Calculated properties

## β-Ga0.75Al1.25O3–β-AlGa0.75In0.25O3 heterointerface, coherently strained to (010)-oriented β-AlGa0.75In0.25O3
a dielectric-dependent hybrid with spin–orbit coupling results
remark: this method failed a lab check: barrier for holes
valence-band offset (β-Ga0.75Al1.25O3 minus β-AlGa0.75In0.25O3): 0.0172 eV

## BaSrPb6 [P3m1], (01-11) surface
r²SCAN results
γ_surf: 0.42 J/m2

## Ca3LaAu2 [Pmc2_1, No. 26]
r²SCAN results
modulus of elasticity in shear: 13 GPa
Young's modulus E: 34 GPa

## I4/mmm Pt2Si(101) on F-43m ZnS(110)
r²SCAN+rVV10 results
remark: this method failed a lab check: work of separation
work of separation (WoS): 1.03 J/m2

## P63/mmc Ta4AlC3(0001) on Fm-3m SrO(100)
r²SCAN+rVV10 with HSE06 band edges results
remark: this method failed a lab check: a barrier's change between two metals on one substrate
n-SBH: 1.54 eV
p-SBH: 3.23 eV

## Fm-3m TiN(100) on I4/mmm La2O2Te(103)
r²SCAN+rVV10 results
closest atomic contact across the interface: 2.04 Å
interface dipole potential: 0.127 eV

## NiMnSb (111) contact to Bi2O3 (10-1)
r²SCAN+rVV10 with HSE06 band edges results
remark: this method failed a lab check: a barrier's change between two metals on one substrate
n-SBH: 1.20 eV
p-SBH: 1.86 eV

## Hf2S (0001) on CaHI (001)
r²SCAN+rVV10 results
closest atomic contact across the interface: 3.02 Å
interface dipole potential: 1.07 eV

## Te2O5 (10-1) grown on rhombohedral Al2O3 (0001)
r²SCAN+rVV10 with HSE06 band edges results
valence-band offset (Te2O5 minus Al2O3): -0.235 eV
conduction-band offset (Te2O5 minus Al2O3): -5.10 eV

## Ho2O2Se (01-11) grown on CaHCl (001)
r²SCAN+rVV10 with HSE06 band edges results
remark: 4f levels left out
valence-band offset (Ho2O2Se minus CaHCl): 1.94 eV
conduction-band offset (Ho2O2Se minus CaHCl): -0.0209 eV

## ZnGeO3 (0001) on MgAl2Se4 (0001)
r²SCAN+rVV10 results
work of separation (WoS): 0.355 J/m2
closest atomic contact across the interface: 2.83 Å
interface dipole potential: 0.559 eV

## Sb2Se3 (100) on Hg2GeSe4 (001)
r²SCAN+rVV10 results
work of separation (WoS): 0.274 J/m2
closest atomic contact across the interface: 2.94 Å
interface dipole potential: -0.361 eV

## Pm-3m TiRu(110) on P42/mnm Ti2N(110), fit 2
r²SCAN+rVV10 results
work of separation (WoS): 3.87 J/m2
closest atomic contact across the interface: 2.51 Å
contact potential across the interface: 1.36 eV

## TiN (100) on HfSe3 (001)
r²SCAN+rVV10 results
closest atomic contact across the interface: 2.88 Å
interface dipole potential: -2.23 eV

## Sc2CrC3 [Pbam, No. 55], transition: Curie
r²SCAN linear response results
Curie temperature TC in the mean-field approximation (linear-response method): 309 K
Curie-Weiss temperature from linear response: 309 K
linear-response magnon bandwidth W: 393 meV

## Zn2SnO4 (011) [spinel (111)] on MgGeP2 (100)
r²SCAN+rVV10 results
work of separation (WoS): 2.24 J/m2
closest atomic contact across the interface: 1.63 Å
interface dipole potential: 1.37 eV